Calculated properties

| Formula | Symmetry | System | Functional | Remark | Result |
|---|---|---|---|---|---|
| intermetallic Mn2Fe5Co | C2/m | - | GGA-PBEsol | - | mass per unit volume 8.619 g/cm³; mean nearest-neighbour (NN) spacing 2.396 Å; unit cell dimension a 5.590 Å; lattice constant b 7.893 Å; unit-cell parameter c 4.792 Å; cell angle beta (conventional cell) 125.3 deg |
| WMoS3Se | Cm | 2D sheet, 1-layer | PBE+rVV10L | doubtful | electron affinity χ 4.18 eV |
| scandium aluminum oxide ScAl3O6 | R3 | neutral oxygen monovacancy (VO) (site 1 of 2), 40-atom simulation cell, with respect to the elemental phases | GGA-PBEsol | - | ΔEf 6.80 eV |
| niobium diarsenide | C2/m | neutral boron at an interstitial site (B_{i}), supercell of 36 atoms, under niobium-rich conditions | GGA-PBE | doubtful | ΔEf 2.33 eV |